DFT results

With N12, we obtain for Sc4AgCu2Ga (R-3m) a density of states within about 0.2 eV of the Fermi energy of 0.882 states/eV per atom.
With HSEsol, we obtain for Na incorporated on the Al sublattice in NiAs-type AlP (1/24 substitution) (remark: doubtful) a density of states within about 0.4 eV of the Fermi energy of 0.196 states/eV per atom.
Calculations on a thin (010)-oriented layer of CuP$_{4}$ (thickness ~7 Å, Sb replacing the outermost P atoms) with LDA yield an E$_{vac}$ − E$_{F}$ of 4.44 eV.
Calculations on a thin (10-10)-oriented layer of GaMn$_{3}$ (thickness ~9 Å, Al replacing the outermost Ga atoms) with HSE06 yield a largest on-site spin moment of 3.812 μB.